DFT results

## cubic diamond (carbon), Be–vacancy complex (Be_C–V_C), charge -1, spin 1/2, about Cs symmetry, nucleus: C with 4 C at 1.51 to 1.55 Å, 1.51 Å from the atom with the most spin
r²SCAN on HSE06 geometries results
net spin on the atom (in its Voronoi cell): -0.006 electrons

## monoclinic hafnium oxide (P21/c), Al–In complex (Al_Hf–In_Hf), charge -1, spin 1/2, about C1 symmetry, nucleus: Hf with 7 O at 2.03 to 2.28 Å, 3.68 Å from the atom with the most spin
PBEsol on HSE06 geometries results
remark: this charge is never the stable one
net spin on the atom (in its Voronoi cell): 0.002 electrons

## zinc-blende GaAs (F-43m), C on As's site next to a vacancy of As, charge +1, spin 1/2, about Cs symmetry, nucleus: Ga with 3 As at 2.41 Å, 4.27 Å from the atom with the most spin, mean of 2 alike
DD-PBE0 on HSE06 geometries results
remark: this charge is never the stable one
net spin on the atom (in its Voronoi cell): 0.125 electrons

## HfZrO4 (Pc), Sr on Hf's site next to Ta on Hf's site, polar orthorhombic phase, Hf and Zr in alternate (001) planes, charge -2, spin 1/2, about C1 symmetry, nucleus: Hf with 7 O at 2.03 to 2.26 Å, 3.75 Å from the atom with the most spin
DD-PBE0 on HSE06 geometries results
net spin on the atom (in its Voronoi cell): 0.006 electrons

## zinc-blende GaP (F-43m), Li on Ga's site, charge -1, spin 1/2, about C3v symmetry, nucleus: Ga with 4 P at 2.34 to 2.38 Å, 2.34 Å from the atom with the most spin, mean of 3 alike
hybrid DFT (HSE06) results
net spin on the atom (in its Voronoi cell): 0.003 electrons
net s spin on the atom (in its PAW sphere): -0.004 electrons
net p spin on the atom (in its PAW sphere): -0.003 electrons
net d spin on the atom (in its PAW sphere): 0.010 electrons

## hexagonal gallium nitride, Re substitutional on Ga, charge +1, spin 1/2, about Cs symmetry, nucleus: Re with 4 N at 1.93 to 2.04 Å, part of the defect and with the most spin
PBEsol on HSE06 geometries results
net spin on the atom (in its Voronoi cell): 0.673 electrons

## rocksalt magnesium oxide, Ag substitutional on Mg, charge 0, spin 1/2, about D4h symmetry, nucleus: Ag with 6 O at 2.14 to 2.26 Å, part of the defect and with the most spin
PBEsol on HSE06 geometries results
net spin on the atom (in its Voronoi cell): 0.433 electrons

## Si2N2O (Cmc21), Cr on Si's site, charge -1, spin 3/2, about C1 symmetry, nucleus: Cr with 1 O at 1.84 Å and 3 N at 1.91 to 1.92 Å, part of the defect and with the most spin
DD-PBE0 on HSE06 geometries results
net spin on the atom (in its Voronoi cell): 2.778 electrons

## hexagonal La2O3 (P-3m1), Hf on La's site next to Hf on La's site, charge -1, spin 1/2, about C1 symmetry, nucleus: Hf with 6 O at 2.10 to 2.17 Å, part of the defect, 3.79 Å from the atom with the most spin
DD-PBE0 on HSE06 geometries results
remark: this charge is never the stable one; the cell is far too small for this state
net spin on the atom (in its Voronoi cell): 0.003 electrons

## tetragonal HfSiO4 (hafnium silicate) (I41/amd), Al–H complex (Al_Si–H_i), charge +1, spin 1/2, about C1 symmetry, nucleus: Si with 4 O at 1.62 to 1.63 Å, 3.43 Å from the atom with the most spin
r²SCAN on HSE06 geometries results
net spin on the atom (in its Voronoi cell): -0.001 electrons

## c-silicon, Au–In complex (Au_Si–In_Si), charge -1, spin 1/2, about Cs symmetry, nucleus: In with 3 Si at 2.53 to 2.54 Å and 1 Au at 2.74 Å, part of the defect, 3.84 Å from the atom with the most spin
hybrid DFT (HSE06) results
net spin on the atom (in its Voronoi cell): 0.005 electrons
net s spin on the atom (in its PAW sphere): -0.002 electrons
net p spin on the atom (in its PAW sphere): 0.003 electrons
net d spin on the atom (in its PAW sphere): 0.009 electrons

## monoclinic zirconia (P21/c), Mg–vacancy complex (Mg_Zr–V_O), charge -1, spin 1/2, on the O site with 3 Zr at a mean 2.09 Å, about C1 symmetry, nucleus: Zr with 6 O at 2.05 to 2.26 Å, 3.43 Å from the atom with the most spin
DD-PBE0 on HSE06 geometries results
net spin on the atom (in its Voronoi cell): 0.257 electrons

## α-quartz silica (P3221), Ga–Ge complex (Ga_Si–Ge_Si), charge 0, spin 1/2, about C1 symmetry, nucleus: Si with 4 O at 1.59 to 1.62 Å, 3.52 Å from the atom with the most spin
PBEsol on HSE06 geometries results
remark: HSE06, which gave the structure, may spread the hole too far
net spin on the atom (in its Voronoi cell): -0.001 electrons

## rutile tin dioxide, Cd substitutional on Sn, charge +1, spin 3/2, about C1 symmetry, nucleus: Sn with 6 O at 1.99 to 2.11 Å, 2.11 Å from the atom with the most spin
r²SCAN on HSE06 geometries results
net spin on the atom (in its Voronoi cell): -0.007 electrons

## zincblende silicon carbide, B–B complex (B_C–B_C), 3C polytype, charge -1, spin 1/2, about C2v symmetry, nucleus: Si with 2 C at 1.88 Å and 2 B at 1.96 to 1.97 Å, 1.96 Å from the atom with the most spin
PBEsol on HSE06 geometries results
net spin on the atom (in its Voronoi cell): 0.097 electrons

## zincblende boron nitride, C–vacancy complex (C_B–V_B), charge 0, spin 1, about Cs symmetry, nucleus: C with 4 N at 1.40 to 1.53 Å, part of the defect, 4.04 Å from the atom with the most spin
r²SCAN on HSE06 geometries results
net spin on the atom (in its Voronoi cell): 0.000 electrons